DFT results

1. rhombohedral Ir3S8 (space group No. 148): r2SCAN mass per unit volume 7.53 g/cm³, decomposition energy ΔEd (compound minus competing phases) -13 meV per atom, cohesive energy per atom 4.53 eV/atom
2. cubic Au3In7(1 1 0) slab (space group No. 229): r2SCAN workfunction 4.1 eV